Calculated properties

Compound & Space group & Case & Functional & Formation energy [eV] \\
\hline
Al2Ge3Se2 & R-3m & neutral Se vacancy, Se-rich & r²SCAN+rVV10 & 4.20 \\
Sr3Ca4Cd4Sb4Te5 & R-3m, #166 & neutral Te vacancy (V_Te), Te-rich & r²SCAN+rVV10 & 4.63 \\
Mn10AlSi9N20 & P1 & neutral N vacancy, N-rich & DFT (r2SCAN) & 2.27 \\
Cu2Th3S7 & P63, #173 & neutral S vacancy (V_S), S-rich & DFT (r2SCAN) & 3.96 \\
Sc7Ga(AsO4)8 & I-42m, #121 & neutral O vacancy (V_O), O-rich & DFT (r2SCAN) & 2.30 \\
Zr2Re7N14 & C2221, #20 & neutral N vacancy (V_N), N-rich & DFT (r2SCAN) & 0.62 \\
magnesium cobalt sulfide & Fd-3m, #227 & neutral S vacancy (V_S), S-rich & DFT (r2SCAN) & 2.75 \\
Tb5Ag2Sb & Fmmm, #69 & neutral Sb vacancy (V_Sb), Sb-rich & r²SCAN+rVV10 & 4.05 \\
Sc2Zr3N6 & C2/m, #12 & neutral N vacancy (V_N), N-rich & DFT (r2SCAN) & 2.88 \\
wurtzite magnesium sulfide & - & neutral Mg vacancy (V_Mg), Mg-rich & DFT (r2SCAN) & 6.75 \\
Er2RhSi3 & Fmmm, #69 & neutral Er vacancy (V_Er), Er-rich & r²SCAN+rVV10 & 4.97 \\
Sr4Al6WO16 & I-43m & neutral O vacancy, O-rich & DFT (r2SCAN) & 4.71 \\
lead metaborate & Pbcn, #60 & neutral O vacancy (V_O), O-rich & DFT (r2SCAN) & 5.74 \\
KSrCaYTe4 & Imma, #74 & neutral Te vacancy (V_Te), Te-rich & r²SCAN+rVV10 & 4.56 \\
Ca2HgSn & Fm-3m, #225 & neutral Hg vacancy (V_Hg), Hg-rich & r²SCAN+rVV10 & 0.70 \\
Ac2Sn2O7 & Fd-3m & neutral O vacancy, O-rich & DFT (r2SCAN) & 4.85 \\